Simulation summary

At the PBE+D3 level, monoclinic Al₄SbPAs₂ (#6) (remark: doubtful) shows an average electron effective mass of 0.23 m_0.

According to GLLB-SC, a two-dimensional crystal of monoclinic WMoS₂Se₂ (#8) (2-layer slab) has an average electron effective mass of 0.45 m_0.

According to DFT-PBE, tetragonal HfZrSiGeO₈ (#82) has an average electron effective mass of 1.67 m_0.

According to DFT (LDA), K4CdAsP (R3m) has an average electron effective mass of 0.23 m_0.

At the DFT-r2SCAN level, monoclinic Tl₃AsSeS₂ (#8) shows an average electron effective mass of 0.75 m_0.

At the PBE+D3 level, monoclinic InGa₂Al₂As₅ (#8) shows an average electron effective mass of 0.04 m_0.

According to DFT-PBE, tetragonal LaScNb₂O₈ (#82) (remark: doubtful) has an average electron effective mass of 2.15 m_0.

According to DFT-PBEsol, monoclinic NaLiS₂ (#12) has an average electron effective mass of 0.54 m_0.

At the PW91 level, monoclinic Tl₂ZnI₂Cl₂ (#4) shows an average electron effective mass of 0.70 m_0.

At the DFT (LDA) level, monoclinic NaLiTaNbO₆ (#5) (remark: doubtful) shows an average electron effective mass of 2.83 m_0.

At the PBE+D3(BJ) level, a two-dimensional crystal of rhombohedral MgAl₂S₄ (magnesium thioaluminate) (#166) (1-layer) shows an average electron effective mass of 0.35 m_0.

According to PBE+D3(BJ), In6Se3Te2S (Cm) (remark: doubtful: the gap is so narrow that the bands may be inverted) has an average electron effective mass of 0.07 m_0.

At the DFT-r2SCAN level, LiI3O8 (P-4) shows an average electron effective mass of 1.29 m_0.

According to SCAN, monoclinic Lu₂GeSiO₇ (#8) has an average electron effective mass of 0.43 m_0.

According to PBE+D3, Na2Li2SeS3 (P3m1) has an average electron effective mass of 0.42 m_0.

According to LDA (VWN), a two-dimensional crystal of monoclinic YCl₃ (yttrium chloride) (#12) (1-layer) has an average electron effective mass of 1.66 m_0.